1. CdZnHfSc (space group No. 99): rev-vdW-DF2 DOS near EF (about ±0.2 eV) 0.838 states/eV per atom, mean carrier speed at the Fermi energy 2.439 10⁵ m/s
2. MnFe2In (space group Fm-3m): LAK (remark: not the ground state) DOS near EF (about ±0.2 eV) 1.179 states/eV per atom, mean carrier speed at the Fermi energy 2.558 10⁵ m/s, electron spin polarization in an energy window around EF -74.22 %, maximum spin magnetic moment on a single atom 3.671 Bohr magnetons
3. Al2Mg6Ba (space group No. 123): OFR2 DOS near EF (about ±0.2 eV) 0.398 states/eV per atom
4. YPt2Cu3 (space group Imm2): r²SCAN+SOC DOS near EF (about ±0.2 eV) 0.233 states/eV per atom